{"formula": "t-Hf0.5Zr0.5O2 (100) slab in vacuum (P42/nmc, 5 cation layers)", "case": "indices defined for lattice constants 3.6, 3.6, 5.2 Å, hafnium and zirconium occupying alternate planes, nothing adsorbed", "xc": "one-shot HSE06 on r2SCAN+rVV10 orbitals and geometries", "remark": "not checked against measurements; the k-mesh can miss a band edge", "χ (bulk CBM, two-surface average) [eV]": 0.90}
{"formula": "slab model of the orthorhombic Pca21 ZrO2 (011) surface (free-standing, 8 cation layers)", "case": "polar along c, each face carrying 5 H2O per 38 Å² surface cell", "xc": "one-shot HSE06 on r2SCAN+rVV10 orbitals and geometries", "remark": "not checked against measurements; some molecules are loosely bound and turn easily; sensitive to the arrangement of H; the k-mesh can miss a band edge", "electron affinity from the bulk CBM at the positive polar surface [eV]": 0.38, "E_ea relative to the bulk conduction-band edge (negatively polarised face) [eV]": 2.45}